First-principles data

formula, symmetry, method, average volume per atom [Å^3/atom]
tetragonal SrCoSi, #129, DFT-PBEsol, 21.9